Compound	Space group	Functional	Net moment [μB per atom]
MnFeNi6	P4/mmm	PBEsol	1.25